First-principles data

## AuNiTi$_{2}$ (P4mm, No. 99), (1 1 0) surface plane, 11.1 Å film
DFT-r2SCAN results
density of states within about 0.2 eV of the Fermi level: 0.705 states/eV per atom

## Mo$_{5}$WTa$_{6}$ (Immm, No. 71), (0 0 1) surface plane, 13.5 Å film
DFT-HSE06 results
density of states within about 0.2 eV of the Fermi level: 0.646 states/eV per atom

## Mg5Bi (R32), (10-10) surface, 4.8 Å film
HSE03 results
remark: doubtful
density of states within about 0.2 eV of the Fermi level: 0.312 states/eV per atom

## Mo$_{5}$Ta$_{4}$ (I4/mmm, No. 139), (1 1 0) surface plane, 20.3 Å film
DFT-r2SCAN results
density of states within about 0.2 eV of the Fermi level: 0.663 states/eV per atom

## PdTiGe (P$\bar{6}$m2, No. 187), (11$\bar{2}$0) surface plane, 6.4 Å film
DFT (LDA) results
density of states within about 0.2 eV of the Fermi level: 0.899 states/eV per atom

## GaCuSrSi$_{2}$ (I$\bar{4}$m2, No. 119), (1 0 0) surface plane, 4.3 Å film
DFT-r2SCAN results
remark: doubtful
density of states within about 0.2 eV of the Fermi level: 0.619 states/eV per atom

## VTe$_{2}$ (R3m, No. 160), sheet, 2 layers
rev-vdW-DF2 results
density of states within about 0.2 eV of the Fermi level: 0.325 states/eV per atom
spin polarisation near the Fermi level: -32.93 %
largest spin moment on one atom: 0.929 μB

## Au$_{4}$Pd$_{3}$ (Immm, No. 71), (0 1 0) surface plane, 3.9 Å film
DFT-HSE06 results
density of states within about 0.2 eV of the Fermi level: 0.426 states/eV per atom

## Sn$_{2}$Se$_{3}$ (P$\bar{3}$m1, No. 164), sheet, 1 layer
HSE06+D3(BJ) results
remark: doubtful: the k-mesh, or the interpolation on it, may be too coarse
density of states within about 0.2 eV of the Fermi level: 0.252 states/eV per atom

## V3CoNi2 (P4/mmm), (110) surface, 3.5 Å film
DFT-PBEsol results
density of states within about 0.2 eV of the Fermi level: 1.462 states/eV per atom

## Mo$_{4}$TaSe$_{10}$ (P1, No. 1), sheet, 1 layer
HSE06+D3(BJ) results
density of states within about 0.2 eV of the Fermi level: 0.259 states/eV per atom

## Ge$_{2}$SnTe$_{4}$ (C2/m, No. 12), (1 1 0) surface plane, 15.5 Å film
optB86b-vdW results
density of states within about 0.2 eV of the Fermi level: 0.349 states/eV per atom

## Zn$_{4}$Ca$_{3}$ (Immm, No. 71), (0 1 0) surface plane, 4.4 Å film
DFT-r2SCAN results
density of states within about 0.2 eV of the Fermi level: 0.674 states/eV per atom

## VB$_{3}$ (C2/m, No. 12)
DFT-r2SCAN results
density of states within about 0.2 eV of the Fermi level: 0.178 states/eV per atom

## Ir$_{4}$Ti$_{4}$Zr$_{5}$ (I4/m, No. 87), (1 0 1) surface plane, 7.9 Å film
MS1 results
density of states within about 0.2 eV of the Fermi level: 0.996 states/eV per atom

## ZrHfCN (P3m1, No. 156), (11$\bar{2}$0) surface plane, 8.0 Å film
r2SCAN+SOC results
density of states within about 0.2 eV of the Fermi level: 0.335 states/eV per atom